{"compound": "rhombohedral BaIrIn2", "space_group": "R3m", "system": "Sn_In center (site 2 of 2), 1 in 16", "method": "r2SCAN", "substitutional energy [eV]": -0.34}
{"compound": "hexagonal Mg14CuBi", "space_group": "P-6m2", "system": "Li_Mg center (next to 12 Mg), 1 in 28", "method": "HSE06", "substitutional energy [eV]": -0.20}
{"compound": "orthorhombic Sc2Ni5Cu5", "space_group": "Pmmm", "system": "Ti_Sc center (next to 10 Cu and 8 Ni), 1 in 4", "method": "rev-vdW-DF2", "remark": "doubtful: it includes the strain energy of another functional's geometry", "substitutional energy [eV]": 1.52}
{"compound": "Y3SnTe2", "space_group": "C2/c", "system": "P substituting for Te (site 2 of 2), 1 in 12", "method": "GAM", "remark": "doubtful: it includes the strain energy of another functional's geometry", "substitutional energy [eV]": -0.30}
{"compound": "monoclinic SnGe3SeTe3", "space_group": "Pm", "system": "Ag_Sn center, 1 in 4", "method": "PBEsol", "substitutional energy [eV]": 0.54}
{"compound": "Sc4Rh2PdZn", "space_group": "R-3m", "system": "Ti substituting for Sc (next to 1 Pd, 4 Rh and 3 Zn), 1 in 16", "method": "PBEsol", "substitutional energy [eV]": 0.59}
{"compound": "δ-tungsten mononitride", "system": "Co_W center, 1 in 18", "method": "HSE06", "substitutional energy [eV]": -1.18}
{"compound": "α-PbO2-type magnesium fluoride", "system": "Ag_Mg center, 1 in 8", "method": "PET-OMat-S (machine-learned potential)", "substitutional energy [eV]": 7.73}
{"compound": "rhombohedral bismuth ferrite", "space_group": "R3c", "system": "Be_Bi center, 1 in 8", "method": "r2SCAN", "substitutional energy [eV]": -0.06}
{"compound": "trigonal GeSb4STe6", "space_group": "P-3m1", "system": "Cd_Sb center (next to 6 Te), 1 in 16", "method": "LDA", "remark": "doubtful: it includes the strain energy of another functional's geometry", "substitutional energy [eV]": -0.16}
{"compound": "cubic MgTe (magnesium telluride)", "space_group": "F-43m", "system": "Ge_Te center, 1 in 16", "method": "r2SCAN+D3(BJ)", "substitutional energy [eV]": 4.37}
{"compound": "orthorhombic NiSi (nickel monosilicide)", "space_group": "Pmmn", "system": "Mn_Si center, 1 in 16", "method": "LDA", "remark": "doubtful: it includes the strain energy of another functional's geometry", "substitutional energy [eV]": 1.43}